DFT results

Within r2SCAN+rVV10 with HSE06 band edges, a S interstitial (S_i) in ordered Mg0.2Cd0.8S (I-4) is found to have a transition level above valence band (+2/+1) of 0.26 eV, a transition level below conduction band (+2/+1) of 2.33 eV, a transition level above valence band (+1/0) of 0.56 eV and a transition level below conduction band (+1/0) of 2.02 eV.
Within r2SCAN+rVV10, a neutral Zn vacancy in Zn2Sn2As3P (C2) (Zn-rich) is found to have a formation energy of 2.4 eV.
The (010) surface of Mg3MoN4 (Pmn21) (Mg2N2-terminated, with MgMoN beneath) was studied in DFT-r2SCAN, where its surface energy equals 1.2 J/m2.
SrCa2Zn2Si2 (R-3m) was studied in r2SCAN+rVV10, where its calculated layer band gap equals 0.00 eV.